First-principles data

Formula, System, Theory, Remark, per-cell infrared absorption intensity summed over x and y in the surface plane [km/mol]
a-SiO2 surface at a coverage of 4.1 OH/nm², "band of the O-H stretch of weakly hydrogen-bonded OH bonded to Si (one mode per cell) at the reacting site after the step O-H* + O-Si(nPr)Cl2* → (O)2Si(nPr)Cl* + HCl (earlier: Si(nPr)Cl3 binds at O-H and loses Cl as HCl), lateral cell size 1.5 nm²", GGA-PBEsol, "not checked against measurements; one small patch, and a learned potential made the glass; the product may have lower forms; rough, from few k-points", 460